formula, method, remark, work function prior to adsorption of O2 [eV]
"O2 on a monolayer of Os on Ni(111) at +7% strain, with oxygen at 3/4 ML", the mean of r2SCAN and BEEF-vdW, may be unconverged, 6.26
"O2 on a monolayer of Os on Ir(111) at -1.5% strain, with oxygen at 3/4 ML", BEEF-vdW (Quantum ESPRESSO), may be unconverged, 6.23